self-consistent phonons (a learned potential corrected by r2SCAN, on DFT's structure as the potential relaxed it when warm) predicts that Tm2S3 (space group Pnma) has a V(600 K) from SCPH with an ML potential corrected to r²SCAN of 21.02 Å³ per atom, a SCPH anharmonicity parameter σ at T = 600 K with an interatomic potential corrected to the r2SCAN level of 0.27 and an anharmonicity score at 600 K for classical nuclei from SCPH with an r²SCAN-corrected ML potential of 0.27.